First-principles data

Ti<sub>4</sub>Si<sub>2</sub>N<sub>3</sub> (P6<sub>3</sub>/mmc) by DFT-r2SCAN => bulk modulus 212 GPa
Mg<sub>3</sub>FeO<sub>4</sub> (Pm-3m) by DFT-r2SCAN => energy of formation -2.5 eV per atom
K<sub>47</sub>Mg<sub>8</sub>Hg<sub>2</sub>I<sub>63</sub> (C2) by DFT-HSE06 => theoretical band gap 2.1 eV
CuHgTeI (Pmma) by HSE06+D3 => theoretical least direct gap 2.01 eV, theoretical band gap with spin-orbit coupling 1.81 eV, density 7.20 g/cm³, energy above competing phases 39 meV/atom